rhombohedral Ba2BiTaO6 (R-3, no. 148)
functional: DFT (PBE)
lattice parameter a: 6.154 Å
cell length c: 14.87 Å
mass density: 7.771 g/cm³
average nearest-neighbor distance ⟨dNN⟩: 2.198 Å
distance from tantalum to the closest atom in its first coordination shell: 2.014 Å
maximum first-shell bond length around tantalum: 2.014 Å

AuScO2 (P4mm)
functional: DFT (PBE)
density of states N(E) averaged over approximately EF ± 0.2 eV: 0.371 states/eV per atom
mean Fermi velocity ⟨vF⟩: 2.167 10⁵ m/s